Crystal	Space group	Case	Method	Bulk modulus K [GPa]
Mg3Sc	Pm-3m	on the lattice of ScIn3	PET-OMat-S (machine-learned potential)	40